{"compound": "Li3Mg2Hf2O6N", "space_group": "C2/m", "method": "DFT (r2SCAN)", "volume per atom [Å³ per atom]": 10}
{"compound": "ordered Cs0.5Li0.5Cl", "space_group": "P4/nmm", "method": "PBE0", "E_f [eV atom⁻¹]": -2.0}
{"compound": "MoAl2", "space_group": "P6222", "system": "NM calculation", "method": "DFT (r2SCAN)", "volume per atom [Å³ per atom]": 15}
{"compound": "HfFeZn2", "space_group": "Fm-3m", "method": "DFT (r2SCAN)", "total magnetic moment per atom [μB/atom]": 0.0}